{"formula": "Sn interface diffusion at the Mo(110) ∥ TiN(111) CSL interface (Ti termination)", "case": "matched at 14:13 surface cells, rotated by 0.8°, TiN strained by 0.2% and -2.7%", "xc": "DFT-r2SCAN", "remark": "this method missed its lab check; an idealized interface", "Sn_Mo–V_Mo pair migration barrier along [1̄11] [eV]": 1.89, "Sn_Mo–V_Mo pair migration barrier along [11̄2] [eV]": 1.89}